Simulation summary

At the r²SCAN level, the (041) surface of HoCoNi2Be2 [Cmmm] shows a surface energy per unit area of 2.32 J m-2.

According to r2SCAN+rVV10, hexagonal MnAs(10-10) on a cubic ZnSe(100) substrate (remark: this method failed a lab check: work of separation) has an interface separation energy of 1.10 J m-2.

At the r2SCAN+rVV10 with HSE06 band edges level, the MoTe2/PtSeS vdW heterojunction (remark: this method failed a lab check: barrier for holes) shows a valence band offset E_v(PtSeS) − E_v(MoTe2) of -1.44 eV.

At the r2SCAN with HSE06 band edges level, Lu on GaP(001) (remark: this method failed a lab check: a barrier's change between two contacts on one III–V crystal; this method failed a lab check: a barrier's change between two nitrides or other such compounds on Si or Ge) shows a Schottky barrier height for electrons of 0.783 eV and a Schottky barrier height for holes of 1.45 eV.

According to r2SCAN+rVV10, hexagonal Pt2B(0001) on a rhombohedral LiTaO3(11-20) substrate (remark: this method failed a lab check: work of separation) has an interface separation energy of 1.23 J m-2.

At the r2SCAN+rVV10 with HSE06 band edges level, the TiO2(100) [P42/mnm]/rhombohedral Ba3W2O9(11-20) heterojunction shows a valence band offset E_v(TiO2) − E_v(Ba3W2O9) of -0.679 eV and a conduction band offset E_c(TiO2) − E_c(Ba3W2O9) of -2.23 eV.

At the r2SCAN+rVV10 level, tetragonal W2B(101) on a tetragonal SnO2(101) substrate (remark: this method failed a lab check: work of separation) shows an interface separation energy of 3.36 J m-2.

At the r2SCAN+rVV10 level, hexagonal MnSb(10-10) on a cubic BaZrO3(110) substrate (remark: this method failed a lab check: work of separation) shows an interface separation energy of 0.995 J m-2.

According to r2SCAN+rVV10, face-centered cubic Pt(100) on a cubic NaBr(100) substrate has a smallest cross-interface atomic separation of 2.68 angstrom and an interface dipole of 2.13 eV.

At the r2SCAN+rVV10 level, Fm-3m Ag(111) on R-3m B6P(0001) shows a smallest cross-interface atomic separation of 2.19 angstrom and an interface dipole of -0.726 eV.

According to HSE06+SOC, the AlxGa1−xN (x = 0.1875)/In0.0625Al0.875Ga0.0625N heterojunction, pseudomorphic on Al0.1875Ga0.8125N(0001) has a conduction band offset E_c(In0.0625Al0.875Ga0.0625N) − E_c(Al0.1875Ga0.8125N) of 0.673 eV, a calculated E_g(Al0.1875Ga0.8125N) of 3.60 eV and a calculated E_g(In0.0625Al0.875Ga0.0625N) of 4.69 eV.

According to r2SCAN+rVV10, orthorhombic Mo2C(010) on a cubic BeSe(110) substrate has a smallest cross-interface atomic separation of 1.71 angstrom and an interface dipole of -0.243 eV.